{"compound": "Mn2FeAlO6", "space_group": "P1", "method": "r2SCAN+U", "average Mn Bader charge [e]": 1.84, "average Fe Bader charge [e]": 1.90, "average Al Bader charge [e]": 2.59, "average O Bader charge [e]": -1.36}